Formula & Space group & Functional & Result \\
\hline
terbium manganese phosphide Tb$_{2}$Mn$_{12}$P$_{7}$ & P-6 & r2SCAN & mean Bader basin volume (Tb) 15.5 Å³; mean Bader basin volume (Mn) 11.5 Å³; mean Bader basin volume (P) 18.4 Å³ \\
RbPbVS4 & P21/m & r2SCAN+rVV10 & volume 27.2 Å³ per atom \\
MgFeAl$_{4}$ intermetallic & Pmma & r2SCAN & volume 16.0 Å³ per atom \\
MgMn$_{3}$O(PO$_{4}$)$_{3}$ & P2$_{1}$/m & r2SCAN+U & electron effective mass 1.30 electron masses \\